{"compound": "Y₁₃Ag₂ intermetallic", "space_group": "#2", "method": "r2SCAN", "plasma frequency [eV]": 1.39, "rms Fermi velocity [×10⁵ m/s]": 1.46, "resistivity times mean free path [×10⁻¹⁶ Ω m²]": 40.7, "lowest plasma frequency [eV]": 1.24, "highest plasma frequency [eV]": 1.56, "resistivity times mean free path along best axis [×10⁻¹⁶ Ω m²]": 33.8}
{"compound": "Hf₂Sn intermetallic", "space_group": "#62", "method": "r2SCAN", "formation energy [eV/atom]": -0.4}
{"compound": "MoFeRhPt", "space_group": "I-4m2", "method": "r2SCAN", "unscreened plasma energy of free electrons [eV]": 4.78, "least unscreened plasma energy over polarisations [eV]": 4.72, "sunlight absorbed by an opaque piece [%]": 38, "daylight through a 10 nm film [%]": 11, "width of hyperbolic range [eV]": 0.00, "mean interband ε2 from 800 to 2500 nm": 38}
{"compound": "fcc Ir", "method": "r2SCAN", "interband ε2 (3 eV)": 18, "interband ε2 (5 eV)": 7.3}